{"compound": "cubic yttrium oxide", "space_group": "No. 206", "system": "hafnium incorporated on the yttrium sublattice adjacent to hafnium incorporated on the yttrium sublattice (Hf_Y–Hf_Y), charge -1, spin 1/2, on the Y site with 6 O at a mean 2.28 Å and the Y site with 6 O at a mean 2.28 Å, about C1 symmetry, nucleus: Y with 6 O at 2.25 to 2.36 Å, 3.77 Å from the atom with the most spin", "method": "r2SCAN on HSE06 geometries", "remark": "hardly checked against measurements for such a metal; the orbital term is left out, and may be large; the isotropic part lacks core polarization", "A_iso(⁸⁹Y) [MHz]": -25.3, "Y-89 axial HFCC b (A∥ = a_iso + 2b) [MHz]": -3.74}